First-principles data

trigonal Sn2GeSe6 [P-31m], nanosheet, 1-layer slab / PBE+D3(BJ) / formation energy -0.19 eV per atom
PtNiGeSi [Pmn21] / PBE (remark: doubtful: it includes the strain energy of another functional's geometry) / formation energy -0.44 eV per atom